Simulation summary

Q: What does r²SCAN give for the (10-11) facet of SrIr₂P₂ (P3₂21) (a half-occupied layer of SrIr termination above P)?
A: The outer atoms move out from slab middle (Ir) is -0.22 Å and the outer atoms move out from slab middle (Sr) is -0.08 Å.

Task: estimate the r²SCAN result for a defect pair of a substitutional N impurity at the O site and a substitutional Y impurity at the Ti site (NO–YTi) in anatase (titanium dioxide).
Answer: transition level above valence band (+1/-2) 1.64 eV